We ran GGA-PBEsol on h-tungstic oxide (space group P6/mmm, No. 191) (at a pressure of 3 GPa) and found that its electron effective mass m* is 0.24 m_0. As measured, WO3 (P21/c) at ambient pressure has an electron mass of 0.9 m_e (298 K, approximate value). We ran r²SCAN on B₅P₃AsSb (space group R3m, No. 160) (remark: doubtful: the gap is so narrow that the bands may be inverted) and found that its electron effective mass m* is 0.33 m_0. We ran rev-vdW-DF2 on TeBr₂ (tellurium(II) bromide) (space group P4₂/mnm, No. 136) and found that its electron effective mass m* is 0.35 m_0. We ran GGA-PBEsol on beta-Ge3N4 (space group P63/m) (+1% biaxial strain in the (0001) plane) and found that its electron effective mass m* is 0.23 m_0.